DFT results

Formula & Space group & Case & Theory & Remark & ΔE$_{sub}$ [eV] \\
\hline
ordered W$_{0.5}$Mo$_{0.5}$Pt & Pmm2 & chromium replacing molybdenum (Cr$_{Mo}$), on 1 of 8 sublattice sites & r2SCAN+rVV10 & doubtful: it includes the strain energy of another functional's geometry & 0.66 \\
Li$_4$SiO$_4$ & P-1 & fluorine replacing oxygen (F$_{O}$) (site 2 of 4), on 1 of 16 sublattice sites & PBEsol+D3 & doubtful: it includes the strain energy of another functional's geometry & 2.67 \\
rutile GeO2 & P42/mnm & Bi substituting for Ge, 1 in 8 & r2SCAN+rVV10 & doubtful: it includes the strain energy of another functional's geometry & 4.64 \\
Ga7P6As & Cm & Al substituting for Ga (site 2 of 4), 1 in 14 & PW91 & doubtful: it includes the strain energy of another functional's geometry & -0.52 \\
In$_2$Ga$_2$Se$_3$Te & P3m1 & iodine replacing selenium (I$_{Se}$) (site 3 of 3), on 1 of 12 sublattice sites & PBE+D3(BJ) & doubtful & 0.78 \\
Fe$_7$Co & Im-3m & gold replacing cobalt (Au$_{Co}$), on 1 of 4 sublattice sites & PBE & - & 0.96 \\
ordered In$_{0.5}$Ga$_{0.5}$N & P3m1 & silicon replacing nitrogen (Si$_{N}$) (next to 1 Ga and 3 In), at a (0001) biaxial strain of +0.75% (ordered structure's axes), site fraction 1/18 & LDA & - & 5.07 \\
Ti & Cmmm & Sc substituting for Ti (14-fold site), under +3% of biaxial strain in the (10-10) plane, 1 in 36 & r²SCAN & - & 0.08 \\
VTaNbC$_3$ & P3m1 & hafnium replacing niobium (Hf$_{Nb}$), on 1 of 4 sublattice sites & LDA & doubtful: it includes the strain energy of another functional's geometry & -0.91 \\
TiTa$_3$Al$_2$C$_2$ & P3m1 & nitrogen replacing carbon (N$_{C}$) (next to 6 Ta), on 1 of 8 sublattice sites & MACE-MPA-0 (machine-learned potential) & - & -0.32 \\
GaAlNP & R3m & germanium replacing aluminum (Ge$_{Al}$), on 1 of 7 sublattice sites & PET-OMat-S (machine-learned potential) & - & 1.41 \\
Au & Fm-3m & Cu substituting for Au, 1 in 27 & MS2 & doubtful: it includes the strain energy of another functional's geometry & -0.02 \\
2H-WSe$_2$ & P6$_3$/mmc & antimony replacing tungsten (Sb$_{W}$), on 1 of 8 sublattice sites & PBE & doubtful: it includes the strain energy of another functional's geometry & 4.53 \\
Cu$_3$CdAl$_8$ & Cmmm & gold replacing copper (Au$_{Cu}$) (site 2 of 2), on 1 of 6 sublattice sites & PBE & doubtful: it includes the strain energy of another functional's geometry & -0.86 \\
GaAlP2 & R3m & Se substituting for P (next to 3 Al and 1 Ga), under +4.5% of biaxial strain in the (0001) plane ({111} on the underlying cubic axes), 1 in 14 & PW91 & doubtful: it includes the strain energy of another functional's geometry & 0.53 \\
NiTiTa$_2$O$_8$ & Imm2 & tungsten replacing tantalum (W$_{Ta}$) (site 2 of 2), on 1 of 6 sublattice sites & vdW-DF-C09 & doubtful: it includes the strain energy of another functional's geometry & 2.66 \\
CoNiSi$_4$ & Pmmn & zinc replacing cobalt (Zn$_{Co}$), on 1 of 4 sublattice sites & PBE & doubtful: it includes the strain energy of another functional's geometry & 3.37 \\
Mg$_2$GaAl$_3$O$_8$ & C2/m & indium replacing magnesium (In$_{Mg}$), on 1 of 4 sublattice sites & PBE & - & 5.85 \\
MgCd$_2$ZnO$_4$ & P3m1 & lanthanum replacing magnesium (La$_{Mg}$), on 1 of 4 sublattice sites & PBEsol & - & -1.46 \\
WMo$_3$S$_7$Te & P3m1 & scandium replacing molybdenum (Sc$_{Mo}$) (site 3 of 3), on 1 of 9 sublattice sites & vdW-DF-C09 & doubtful: it includes the strain energy of another functional's geometry & -0.39 \\
Cu$_2$ZnSnSe$_4$ & I-42m & phosphorus replacing selenium (P$_{Se}$), on 1 of 16 sublattice sites & LDA & doubtful: it includes the strain energy of another functional's geometry & 0.71 \\
Hg$_3$Zn$_3$Se$_3$Te$_2$S & P31m & aluminum replacing zinc (Al$_{Zn}$), on 1 of 9 sublattice sites & r2SCAN+SOC & doubtful: it includes the strain energy of another functional's geometry & 0.52 \\
antiperovskite Y$_3$TlC & - & gallium replacing thallium (Ga$_{Tl}$), on 1 of 8 sublattice sites & MACE-MPA-0 (machine-learned potential) & - & -0.01 \\
ordered Ta$_{0.5}$Nb$_{0.5}$C & P-6m2 & vanadium replacing niobium, on 1 of 8 sublattice sites & r²SCAN & - & 0.34 \\
SiC & P3m1 & boron replacing carbon (B$_{C}$) (site 1 of 5), on 1 of 20 sublattice sites & LDA & doubtful & 2.09 \\
BiSbSe$_3$ & - & magnesium replacing bismuth (Mg$_{Bi}$) in a sheet, on 1 of 4 sublattice sites & LAK & doubtful: it includes the strain energy of another functional's geometry & -1.30 \\
InGaSbAs & R3m & lead replacing indium (Pb$_{In}$), on 1 of 7 sublattice sites & PBEsol & doubtful & 0.92 \\
2H-SnS$_2$ & P-3m1 & antimony replacing tin (Sb$_{Sn}$), on 1 of 9 sublattice sites & PBEsol & doubtful: it includes the strain energy of another functional's geometry & 1.04 \\
Mg6S5Se & P3m1 & As substituting for Se, 1 in 4 & SevenNet-l3i5+D3(BJ) (machine-learned potential) & - & 2.15 \\
TiMo$_3$C$_2$N$_2$ & P-3m1 & germanium replacing carbon (Ge$_{C}$), on 1 of 8 sublattice sites & PBEsol & - & 3.32 \\
RhCo3Si4 & R3 & As substituting for Si (next to 6 Co, 1 Rh and 6 Si), 1 in 16 & PBE & - & 1.36 \\
C & - & silicon substitutional (Si$_{C}$) in a sheet, on 1 of 32 sublattice sites & PET-OMat-S+D3(BJ) (machine-learned potential) & - & 4.20 \\